Simulation summary

formula, case, theory, remark, result
2H-MoSe2 (P63/mmc) with 6.25% of the Se atoms replaced by I (2.0×10²¹ cm⁻³), "bulk layered crystal, periodic array of neutral dopants, at the undoped r2SCAN+rVV10 lattice, no spin-orbit coupling", TASK on r2SCAN+rVV10 geometries, not checked against measurements; the sampled k-points may miss some valleys, εF − εc for the undoped host with a jellium background at matched electron concentration 0.178 eV
fluorine incorporated in place of oxygen in an amorphous In-Zn-O network (In-to-Zn ratio of 1 to 3), "at an O site originally bonded to Zn at 1.92 Å, Zn at 2.15 Å, In at 2.17 Å, In at 2.43 Å", DD-PBE0, a learned potential made the glass; not checked against measurements; one site in one model, "Fermi level, counted upwards from the conduction band minimum, at which the ion takes two electrons and parts into a neutral O vacancy and a distant ion (charge +1) 0.53 eV"
vacancy-compensated Si-doped zinc-blende Zn0.67Mg0.33O (Si on 4.17% and vacancies on 4.17% of cation sites), "stress-free, one quasi-random Zn28Mg16Si2O48 cell", r2SCAN+rVV10, -, O effective coordination number 3.5; average bond length of O 1.918 Å
amorphous indium zinc oxide with an atomic In:Zn ratio of 5:1, "O atom (bonded to 4 In at 2.18 to 2.28 Å) (the higher in coupling of 2 such), defect-free, quenched sample 6", r2SCAN with semicore states, such values missed their lab check; a learned potential made the glass, NQCC C_Q for ¹⁷O 1.86 MHz